Calculated properties

With DFT (r2SCAN), we obtain for Mn4CoGe (Cmmm) an electronic DOS in a window of about ±0.2 eV centered on the Fermi energy of 1.009 states/eV per atom, a spin polarisation of the electronic states near the Fermi level of 24.21 % and a largest atomic spin magnetic moment of 2.450 Bohr magnetons. Calculations on C₂₀H₂₀S₂ (P1̄, No. 2) with HSE06+D3(BJ) (remark: doubtful) yield a mh* (harmonic average over directions) of 6.106 m₀. Calculations on lithium zinc arsenide (LiZn₄As₃) (R3̄m, No. 166) with SCAN+rVV10 (remark: doubtful: the gap is so narrow that the bands may be crossed or inverted) yield a calculated min. direct gap of 0.305 eV. With rev-vdW-DF2, we obtain for TlNbOBr₄ (C2, No. 5) ((010) in-plane biaxial strain of +1.6%, no out-of-plane cell relaxation) a mh* (harmonic average over directions) of 0.587 m₀, a strain energy Es of 1.411 meV/atom and a mean in-plane stress (negative in compression) of 0.589 GPa. With MS-B86bl, we obtain for the Fe-Pt-Pd compound FePtPd₂ (P3m1, No. 156) (up-up-down-down spin configuration) an electronic DOS in a window of about ±0.4 eV centered on the Fermi energy of 0.964 states/eV per atom, a largest atomic spin magnetic moment of 3.134 Bohr magnetons and an energy relative to the FM-initialized state of 166.8 meV per Fe atom. Calculations on the Y-Ru-Zn compound YRu₂Zn₃ (P6/mmm, No. 191) with DFT (PBEsol) yield an electronic DOS in a window of about ±0.2 eV centered on the Fermi energy of 0.709 states/eV per atom, a Hill shear modulus of 50.03 GPa, an E_VRH of 134.2 GPa, a single-crystal elastic constant C11 of 183.3 GPa, a single-crystal elastic constant C12 of 116.7 GPa and a single-crystal elastic constant C13 of 100.3 GPa. Calculations on lead mercury selenide (PbHgSe₂) (P3m1, No. 156) with DFT (r2SCAN) yield a mh* (harmonic average over directions) of 0.681 m₀. With DFT (r2SCAN), we obtain for Y2CuGe6 (Amm2) a distance from germanium to the furthest atom in its first coordination sphere of 2.513 Å. With revTPSS, we obtain for sodium rhodium sulfide (NaRhS₂) (P3̄m1, No. 164) a calculated bandgap of 1.03 eV. Calculations on the Na-Ca-Ga compound NaCa₂Ga₄ (Immm, No. 71) with DFT (PBEsol) yield an electronic DOS in a window of about ±0.2 eV centered on the Fermi energy of 0.422 states/eV per atom. With DFT (PBEsol), we obtain for Hg₂Ge₂PAs₃ (C2, No. 5) ((001) biaxial strain, ε = +1%) a mean atomic volume of 24.7 Å3/atom. With DFT (r2SCAN), we obtain for Cs₂Tl₂NiPdSe₄ (Pmm2, No. 25) a mean atomic volume of 30.2 Å3/atom. With DFT (r2SCAN), we obtain for scandium copper silicide (ScCu₂Si₂) (I4/mmm, No. 139) (under 16 GPa pressure) a calculated bandgap of 0.00 eV. Calculations on the Cu-Au-In-Sn compound Cu₂Au₂In₃Sn (Pmm2, No. 25) with PET-OMat-S (machine-learned potential) yield a formation energy from the elements of -0.09 eV atom⁻¹. With HSEsol, we obtain for Ba₈Sn₃GeP₈ (P1, No. 1) ((001) biaxial strain, ε = -2.4%) a calculated min. direct gap of 0.779 eV. With HSE12s, we obtain for Au₂CdSiTe₄ (I4̄2m, No. 121) a me* of 0.05 m₀. Calculations on mercury beryllium sulfide (HgBe₄S₅) (I4̄, No. 82) with hybrid DFT (HSE06) yield a calculated min. direct gap of 4.255 eV and an optical transition energy (median) of 8.041 eV. With DFT (r2SCAN), we obtain for platinum molybdenum oxide (PtMoO₄) (P2₁2₁2, No. 18) a density ρ of 8.844 g/cm^3 and a mean nearest-neighbour distance of 1.968 Å. Calculations on PbFCl-type gadolinium oxide chloride (uniaxial strain ε = +1.5% along [001]) with SevenNet-0 (machine-learned potential) yield a mean atomic volume of 18.1 Å3/atom. With WC, we obtain for the Fe-Co-Pd-Ni compound FeCoPdNi (P2/m, No. 10) ((001) biaxial strain, ε = -0.5%) a mean atomic volume of 11.8 Å3/atom. With DFT (r2SCAN), we obtain for KNaZnCdSbAs (P3m1) a mh* (harmonic average over directions) of 0.106 m₀ and an optical transition energy (median) of 3.175 eV. With LAK, we obtain for strontium titanium tin oxide (Sr₂TiSnO₆) (Pmm2, No. 25) (remark: doubtful: it includes the strain energy of another functional's geometry) a formation energy from the elements of -3.01 eV atom⁻¹. Calculations on NaPuCO5 (P63/mmc) (+3.6% biaxial strain in the (11-20) plane, other dimensions held) with hybrid DFT (HSE06) yield a calculated bandgap of 4.39 eV. With PBEsol+D3(BJ), we obtain for lithium barium tin oxide (Li₂BaSnO₄) (I4̄2m, No. 121) a calculated bandgap of 2.54 eV. With BEEF-vdW, we obtain for NaHSe (P21/m) a Hill shear modulus of 8.38 GPa, an E_VRH of 21.83 GPa, a Hill-averaged Poisson ratio of 0.303, an isotropic aggregate VP of 3.237 km/s and a transverse elastic wave velocity in the polycrystal of 1.722 km/s. With DFT (PBEsol), we obtain for K₃SbO₄ (P4̄3n, No. 218) ((001) biaxial strain, ε = -3%) a calculated min. direct gap of 2.795 eV. Calculations on Ni3N (P6322) (-3% uniaxial strain along [11-20]) with DFT (r2SCAN) yield a c of 4.296 Å, a density ρ of 8.251 g/cm^3, a mean nearest-neighbour distance of 1.857 Å, a minimum first-shell distance around Ni of 1.852 Å, a distance from nickel to the furthest atom in its first coordination sphere of 1.872 Å and a mean lateral strain ε_lat of 1.140 %. In experiments on unstrained Ni3N (P6322), a = 4.622, c = 4.306 Å. In experiments on unstrained Ni3N (hexagonal, P6322), the density is 7.66 g/cm³. Calculations on the Pt-Pd-Cu compound PtPd₂Cu₉ (I4/mmm, No. 139) (ordering with I4/mmm symmetry, 67% of pairs unlike) with N12 (remark: doubtful: it includes the strain energy of another functional's geometry) yield a formation energy from the elements of -0.14 eV atom⁻¹. Calculations on niobium indium tin carbide (Nb₄InSnC₂) (P6̄m2, No. 187) with PET-OMAD-S (machine-learned potential) yield a compression modulus of 153 GPa. Calculations on CsRbMgCrH₆ (P3m1, No. 156) (ferromagnetic) with DFT (r2SCAN) yield a magnetization M of 0.20 μ_B/atom. Calculations on Sc4Fe (I4/m) (+1.5% uniaxial strain along [001]) with DFT (r2SCAN) yield a mean atomic volume of 21.2 Å3/atom. With r2SCAN+rVV10, we obtain for Pb₂SSe (R3m, No. 160) a softest optical mode frequency at q = 0 (negative if unstable) of 40.33 cm-1.